DFT results

## Hf3TiAl8 [R3m], Zr substituting for Ti, 1 in 4
HSE06 hybrid DFT results
energy of substitution: -0.72 eV

## Ga2SSe2 [#8], (010) face, t_film = 9.4 Å
HSE06 hybrid DFT results
ionisation energy: 6.37 eV

## Y3Sc2InN6 [#10], neutral antisite Sc on the Y sublattice (site 2 of 2), 24-atom supercell
DFT-LDA results
theoretical largest gap near E_F: 0.357 eV
theoretical energy gap between occupied and unoccupied states: 0.357 eV

## Ga2Al3N5 [#12], neutral O interstitial defect, 40-atom supercell, referenced to the pure elements
DFT-LDA results
remark: doubtful: it includes the strain energy of another functional's geometry
E_form: 0.75 eV

## Co2Ni3 [#139]
PET-OMat-S (machine-learned potential) results
heat of formation: -0.01 eV per atom

## InAl3P4 [#115], neutral P interstitial, 64-atom supercell, referenced to the pure elements
r2SCAN+D3(BJ)-ATM results
E_form: 3.64 eV

## RbHgGaF6 [#149], neutral F interstitial, 27-atom supercell
HSE06 hybrid DFT results
theoretical largest gap near E_F: 4.463 eV
theoretical energy gap between occupied and unoccupied states: 0.273 eV
total spin magnetic moment of the cell: 1 μ_B
largest atomic spin magnetic moment: 0.507 μ_B

## FeHgO [#12], (100) face, t_film = 4.3 Å
HSE06 hybrid DFT results
remark: doubtful
ionisation energy: 5.17 eV

## ZrSc7Si [#42]
MACE-MPA-0 (machine-learned potential) results
arithmetic mean of the Voigt and Reuss shear moduli: 33.36 GPa
polycrystalline Young's modulus (Hill): 85.45 GPa
largest normal-mode wavenumber at the simulation cell's Brillouin-zone center: 239.1 cm⁻¹
mixing energy relative to Sc8Si and Zr8Si in the I4/mmm structure: -2.028 meV atom⁻¹
Hill-averaged Poisson ratio: 0.281
longitudinal wave speed c_L in a polycrystal: 5.518 km s⁻¹

## CaIn2SnO6 [#146]
optPBE-vdW results
theoretical largest gap near E_F: 1.843 eV
theoretical energy gap between occupied and unoccupied states: 1.843 eV

## CaPt2 [#194]
SevenNet-l3i5 (machine-learned potential) results
cell volume per atom: 19.3 Å³ per atom

## PbGeSe3 [P2/m]
rev-vdW-DF2 results
Ge–neighbour distance averaged over the 6 closest atoms: 2.788 Å
Pb–neighbour distance averaged over the 6 closest atoms: 2.956 Å

## Lu5Si3 [P63/mcm], neutral Si vacancy, 32-atom cell, Lu-rich
r2SCAN meta-GGA results
E_form: 1.22 eV

## Zr3Ti3GeSi2 [P31m], neutral Ti vacancy, 27-atom cell
HSE12s results
density of electronic states g(E) within roughly 0.4 eV on either side of the Fermi level: 0.604 states/eV per atom

## strontium aluminum niobate [#225], Zr replacing Sr, 1 out of 8
HSE06 hybrid DFT results
theoretical largest gap near E_F: 2.945 eV
theoretical energy gap between occupied and unoccupied states: 1.579 eV

## V5Ru2 [#12]
DFT (PBEsol) results
Debye temperature from elastic wave velocities: 517.5 K